DFT results

PdPtSe2S2, freestanding sheet, in-plane εxx = εyy = +0.8% by HSE06 (remark: doubtful: the cell may not be fully relaxed) => electron affinity (EA) 4.21 eV
trigonal ordered Ge0.75Si0.25 in P3m1 by GFN1-xTB (tight binding) => volume per atom 23.7 Å3/atom